Calculated properties

With r2SCAN+rVV10//rev-vdW-DF2, we obtain for CH3C/NiSi(111), Ni/Si-terminated surface (1.16 nm² cell) (remark: not checked against measurements; the surface itself rearranges; may be too high, as it was run without spin) an average formation energy per adsorbate at a coverage of 6.9 nm⁻², relative to gas-phase CH4 and H2 of 1.96 eV, an average formation energy per adsorbate at a coverage of 8.6 nm⁻², relative to gas-phase CH4 and H2 of 2.19 eV, an average formation energy per adsorbate at a coverage of 9.5 nm⁻², relative to gas-phase CH4 and H2 of 2.30 eV and an average formation energy per adsorbate at a coverage of 10.4 nm⁻², relative to gas-phase CH4 and H2 of 2.44 eV. With RPBE//rev-vdW-DF2, we obtain for adsorbed layer of Cl atoms on Si/Ti-terminated Ti5Si3(0001) (1.44 nm² cell) (remark: not checked against measurements; its magnetic state may differ from rev-vdW-DF2's) a ΔE_f per adsorbate at 4.2 nm^-2 vs. Cl2(g), mean of -2.47 eV, a ΔE_f per adsorbate at 5.6 nm^-2 vs. Cl2(g), mean of -2.23 eV, a ΔE_f per adsorbate at 6.9 nm^-2 vs. Cl2(g), mean of -2.04 eV and a ΔE_f per adsorbate at 8.3 nm^-2 vs. Cl2(g), mean of -1.87 eV. Calculations on an adlayer of atomic Br on Mo(111) (1.2 nm² cell) with rev-vdW-DF2 (remark: the surface itself rearranges; at best metastable in rev-vdW-DF2) yield a ΔE_f per adsorbate at 11.6 nm^-2 vs. Br2(g), mean of -1.87 eV. Calculations on CN on CsCl-type RuSi(110) with mixed Ru/Si termination (0.97 nm² cell) with RPBE//rev-vdW-DF2 (remark: not checked against measurements; the surface itself rearranges; at best metastable in rev-vdW-DF2; a forced packing, past saturation) yield an adsorbate formation energy, averaged over all adsorbates at 14.4/nm², with respect to CH4(g), NH3(g) and H2(g) of 4.42 eV. With r2SCAN+rVV10//rev-vdW-DF2, we obtain for an adlayer of atomic Ti on Si/Ti-terminated C54-TiSi2(131) (axes a < b < c) (1.11 nm² cell) (remark: not checked against measurements; the program warned about an electronic state) an adsorbate formation energy averaged over the layer, 16.3 nm⁻², taking Ti(s) as the zero of energy for Ti of 0.08 eV. With optB88-vdW//rev-vdW-DF2, we obtain for an adlayer of CN on Si-terminated PtSi(011) (axes b < a < c) (1.58 nm² cell) (remark: not checked against measurements; the surface itself rearranges; at best metastable in rev-vdW-DF2; a forced packing, past saturation) an adsorbate formation energy, averaged over all adsorbates at 10.8/nm², with respect to CH4(g), NH3(g) and H2(g) of 2.94 eV. Calculations on Si-covered Rh(111) surface (atomic Si adlayer) (1.01 nm² cell) with r2SCAN+rVV10//rev-vdW-DF2 (remark: the slab's lower magnetic state isn't used) yield an average formation energy per adsorbate at a coverage of 13.9 nm⁻², relative to gas-phase SiH4 and H2 of -1.09 eV and an average formation energy per adsorbate at a coverage of 15.9 nm⁻², relative to gas-phase SiH4 and H2 of -0.97 eV. With r2SCAN+rVV10//rev-vdW-DF2, we obtain for CH3C adsorbed on Si-terminated tetragonal MoSi2(112) (1.24 nm² cell) (remark: not checked against measurements; the surface itself rearranges; lies above a mixture of thinner and denser layers in rev-vdW-DF2) an average formation energy per adsorbate at a coverage of 8.1 nm⁻², relative to gas-phase CH4 and H2 of 2.16 eV. With RPBE//rev-vdW-DF2, we obtain for SiH overlayer on Ru(0001) (1.02 nm² cell) an average formation energy per adsorbate at a coverage of 14.7 nm⁻², relative to gas-phase SiH4 and H2 of -0.72 eV and an average formation energy per adsorbate at a coverage of 15.7 nm⁻², relative to gas-phase SiH4 and H2 of -0.58 eV. With optB88-vdW//rev-vdW-DF2, we obtain for an adlayer of atomic N on Ni(111) (0.85 nm² cell) (remark: not checked against measurements; at best metastable in rev-vdW-DF2; lies above a mixture of thinner and denser layers in rev-vdW-DF2) a ΔE_f per adsorbate at 16.5 nm^-2 vs. N2(g), mean of 1.12 eV. With rev-vdW-DF2, we obtain for the SiH3* adlayer on Si-terminated ZrSi2(021) (cell axes c < a < b) (0.92 nm² cell) (remark: not checked against measurements) an average formation energy per adsorbate at a coverage of 1.1 nm⁻², relative to gas-phase SiH4 and H2 of -1.14 eV, an average formation energy per adsorbate at a coverage of 2.2 nm⁻², relative to gas-phase SiH4 and H2 of -1.08 eV, an average formation energy per adsorbate at a coverage of 3.3 nm⁻², relative to gas-phase SiH4 and H2 of -0.92 eV, an average formation energy per adsorbate at a coverage of 4.4 nm⁻², relative to gas-phase SiH4 and H2 of -0.84 eV, an average formation energy per adsorbate at a coverage of 5.5 nm⁻², relative to gas-phase SiH4 and H2 of -0.79 eV and an average formation energy per adsorbate at a coverage of 6.6 nm⁻², relative to gas-phase SiH4 and H2 of -0.71 eV. Calculations on an adlayer of CHC on Co(0001) (0.85 nm² cell) with rev-vdW-DF2 (remark: not checked against measurements; the surface itself rearranges) yield an average formation energy per adsorbate at a coverage of 9.4 nm⁻², relative to gas-phase CH4 and H2 of 3.28 eV. With optB88-vdW//rev-vdW-DF2, we obtain for an adlayer of HCOO on Cu(111) (0.9 nm² cell) an adsorbate formation energy, averaged over all adsorbates at 7.8/nm², with respect to H2O(g), CH4(g) and H2(g) of 1.33 eV, an adsorbate formation energy, averaged over all adsorbates at 8.9/nm², with respect to H2O(g), CH4(g) and H2(g) of 1.55 eV and an adsorbate formation energy, averaged over all adsorbates at 10.0/nm², with respect to H2O(g), CH4(g) and H2(g) of 1.76 eV. With optB88-vdW//rev-vdW-DF2, we obtain for an adlayer of IrCp on Ir(211) (1.82 nm² cell) (remark: not checked against measurements) an E_form per adsorbate (mean, 0.5 nm⁻², reference states Ir(s), CH4(g), H2(g)) of 3.80 eV, an E_form per adsorbate (mean, 1.1 nm⁻², reference states Ir(s), CH4(g), H2(g)) of 3.84 eV, an E_form per adsorbate (mean, 1.6 nm⁻², reference states Ir(s), CH4(g), H2(g)) of 3.92 eV, an E_form per adsorbate (mean, 2.2 nm⁻², reference states Ir(s), CH4(g), H2(g)) of 4.01 eV, an E_form per adsorbate (mean, 2.7 nm⁻², reference states Ir(s), CH4(g), H2(g)) of 4.08 eV and an E_form per adsorbate (mean, 3.3 nm⁻², reference states Ir(s), CH4(g), H2(g)) of 4.33 eV. Calculations on an overlayer of atomic oxygen on the Sc/Si-terminated (010) surface of ScSi (lattice parameters c < a < b) (1.16 nm² cell) with r2SCAN+rVV10//rev-vdW-DF2 (remark: not checked against measurements; the surface itself rearranges; at best metastable in rev-vdW-DF2; the program warned about an electronic state; may be far too high, as forms that rebuild the surface were set aside) yield a ΔE_f per adsorbate at 16.3 nm^-2 vs. O2(g), mean of -4.29 eV. Calculations on an adlayer of IrCp on Al/Ir-terminated IrAl(110) (1.79 nm² cell) with r2SCAN+rVV10//rev-vdW-DF2 (remark: not checked against measurements) yield an E_form per adsorbate (mean, 0.6 nm⁻², reference states Ir(s), CH4(g), H2(g)) of 5.90 eV, an E_form per adsorbate (mean, 1.1 nm⁻², reference states Ir(s), CH4(g), H2(g)) of 6.01 eV, an E_form per adsorbate (mean, 1.7 nm⁻², reference states Ir(s), CH4(g), H2(g)) of 6.05 eV, an E_form per adsorbate (mean, 2.2 nm⁻², reference states Ir(s), CH4(g), H2(g)) of 6.09 eV, an E_form per adsorbate (mean, 2.8 nm⁻², reference states Ir(s), CH4(g), H2(g)) of 6.11 eV and an E_form per adsorbate (mean, 3.4 nm⁻², reference states Ir(s), CH4(g), H2(g)) of 6.17 eV. With rev-vdW-DF2, we obtain for an adlayer of CH3C on Mo/N-terminated β-Mo2N(001) (1.08 nm² cell) (remark: not checked against measurements) an average formation energy per adsorbate at a coverage of 7.4 nm⁻², relative to gas-phase CH4 and H2 of 1.73 eV, an average formation energy per adsorbate at a coverage of 8.3 nm⁻², relative to gas-phase CH4 and H2 of 1.88 eV and an average formation energy per adsorbate at a coverage of 9.3 nm⁻², relative to gas-phase CH4 and H2 of 1.99 eV. With rev-vdW-DF2, we obtain for CH2CHCH2 overlayer on Pt(111) (1.29 nm² cell) an average formation energy per adsorbate at a coverage of 0.8 nm⁻², relative to gas-phase CH4 and H2 of 1.64 eV, an average formation energy per adsorbate at a coverage of 1.6 nm⁻², relative to gas-phase CH4 and H2 of 1.70 eV, an average formation energy per adsorbate at a coverage of 2.3 nm⁻², relative to gas-phase CH4 and H2 of 1.75 eV, an average formation energy per adsorbate at a coverage of 3.1 nm⁻², relative to gas-phase CH4 and H2 of 1.81 eV, an average formation energy per adsorbate at a coverage of 3.9 nm⁻², relative to gas-phase CH4 and H2 of 1.96 eV and an average formation energy per adsorbate at a coverage of 4.7 nm⁻², relative to gas-phase CH4 and H2 of 2.24 eV. Calculations on MeC(NMe)2 adsorbed on the Co/Si-terminated CoSi(100) surface (1.17 nm² cell, Me-amd: N,N'-dimethylacetamidinate) with RPBE//rev-vdW-DF2 (remark: not checked against measurements; a forced packing, past saturation) yield an adsorbate formation energy, averaged over all adsorbates at 4.3/nm², with respect to CH4(g), NH3(g) and H2(g) of 6.25 eV. Calculations on an adlayer of NH on the Si-terminated (110) surface of Mo5Si3 (1.01 nm² cell) with optB88-vdW//rev-vdW-DF2 (remark: not checked against measurements; the surface itself rearranges; at best metastable in rev-vdW-DF2; lies above a mixture of thinner and denser layers in rev-vdW-DF2) yield an average formation energy per adsorbate at a coverage of 17.9 nm⁻², relative to gas-phase NH3 and H2 of -0.04 eV. With optB88-vdW//rev-vdW-DF2, we obtain for adsorbed layer of O atoms on Al/Sc-terminated Al3Sc(111) (1.16 nm² cell) (remark: not checked against measurements; may be far too high, as forms that rebuild the surface were set aside) a ΔE_f per adsorbate at 14.6 nm^-2 vs. O2(g), mean of -4.91 eV. With rev-vdW-DF2, we obtain for an adlayer of Cp on Si-terminated tetragonal WSi2(112) (1.66 nm² cell) (remark: not checked against measurements) an average formation energy per adsorbate at a coverage of 4.2 nm⁻², relative to gas-phase CH4 and H2 of 5.24 eV and an average formation energy per adsorbate at a coverage of 4.8 nm⁻², relative to gas-phase CH4 and H2 of 5.39 eV. With RPBE//rev-vdW-DF2, we obtain for an adlayer of atomic F on W(110) (1.14 nm² cell) a ΔE_f per adsorbate at 0.9 nm^-2 vs. F2(g), mean of -3.55 eV, a ΔE_f per adsorbate at 2.6 nm^-2 vs. F2(g), mean of -3.60 eV, a ΔE_f per adsorbate at 5.3 nm^-2 vs. F2(g), mean of -3.60 eV, a ΔE_f per adsorbate at 7.9 nm^-2 vs. F2(g), mean of -3.58 eV, a ΔE_f per adsorbate at 10.5 nm^-2 vs. F2(g), mean of -3.54 eV and a ΔE_f per adsorbate at 14.1 nm^-2 vs. F2(g), mean of -3.45 eV. With r2SCAN+rVV10//rev-vdW-DF2, we obtain for an adlayer of N(CH3)2 on the Si-terminated (10-12) surface of TaSi2 (1.53 nm² cell) (remark: not checked against measurements; the surface itself rearranges; a forced packing, past saturation; may be far too high, as forms that rebuild the surface were set aside) an adsorbate formation energy, averaged over all adsorbates at 7.9/nm², with respect to CH4(g), NH3(g) and H2(g) of 2.74 eV.